DFT results

Within DFT-PBEsol, the (100) surface of Mg2PtPd3 (space group Cmmm) (4.0 Å film) is found to have a calculated E_gap of 0.0 eV.

Pt substituting for Co in Ta2CoSi2 (space group C2/m) (1 in 6) was studied in mBEEF, where its electronic DOS in a window of about ±0.4 eV centered on the Fermi energy equals 0.457 states/eV per atom.

Within PET-OMat-S (machine-learned potential), the (100) surface of Mg3Y2Co2 (space group Cmmm) (9.3 Å film) is found to have a surface energy σ of 1.1 J m-2.

Within SOGGA11, a neutral missing zinc atom (V_Zn) in Rh2ZnB (space group P21/m) (32-atom cell, chemical potentials of the pure elements) (remark: doubtful: it includes the strain energy of another functional's geometry) is found to have a ΔE_f of 1.4 eV.

Cadmium-site gallium (Ga_Cd) in CdCr2SnO6 (space group R3) (substituted fraction x = 1/4) was studied in DFT (r2SCAN), where its lattice parameter a equals 5.246 angstrom, its length of lattice vector c equals 13.89 angstrom, its mean distance between the dopant and its 6 nearest neighbours equals 2.079 angstrom and its ΔV_atom/V_atom equals -0.681 %.

Within DFT (LDA), neutral interstitial lanthanum (La_i) in LaHf2Ir2 (space group I4/mmm) (25-atom cell, chemical potentials of the pure elements) (remark: doubtful: it includes the strain energy of another functional's geometry) is found to have a ΔE_f of 1.7 eV.

Within SCAN+rVV10, In3AlPSb3 (space group R3m) is found to have an electronic DOS in a window of about ±0.4 eV centered on the Fermi energy of 0.054 states/eV per atom.

A (10-10) slab of Ca2Zn3Al (space group P63/mmc) (d_slab = 14.5 Å) was studied in hybrid DFT (HSE06) (remark: doubtful: it includes the strain energy of another functional's geometry), where its surface energy σ equals 0.8 J m-2.

Within DFT-PBEsol, a slab model of the (10-10) surface of CsBr (approximately 13 Å thick, with Rb on the outermost Cs sites) is found to have an electron affinity χ of 1.2 eV.

Within HSE06+D3(BJ), sulfur-site chlorine (Cl_S) (site 3 of 4) in Sn5S8Se2 (space group P-3m1) (substituted fraction x = 1/24) (remark: doubtful: it includes the strain energy of another functional's geometry) is found to have a substitutional energy of 0.3 eV.

Within HSE06+D3, HfZrTi2S8 (space group P-1) is found to have a V/N of 21 Å3/atom.

A freestanding sheet of BiSbSe2Te (space group R3m) (2-layer) was studied in HSE06@PBE, where its E_vac − E_VBM equals 5.7 eV.

RuNi8 (space group I4/mmm) was studied in hybrid DFT (HSE06), where its electronic DOS in a window of about ±0.2 eV centered on the Fermi energy equals 0.324 states/eV per atom, its spin polarisation near the Fermi level equals -31.17 % and its maximum spin magnetic moment on a single atom equals 1.939 Bohr magnetons.

A neutral Hf vacancy (site 2 of 2) in Hf3ZrNb2N6 (space group P-6m2) (48-atom cell) was studied in DFT (r2SCAN), where its electronic DOS in a window of about ±0.4 eV centered on the Fermi energy equals 0.332 states/eV per atom.

Within r²SCAN+rVV10, a (010) slab of NiGeP3 (space group Cc) (d_slab = 5.3 Å) is found to have a surface energy σ of 1.2 J m-2.

WMoCr (space group P4/nmm) was studied in hybrid DFT (HSE06) (remark: doubtful: it includes the strain energy of another functional's geometry), where its enthalpy of formation equals 0.4 eV atom⁻¹.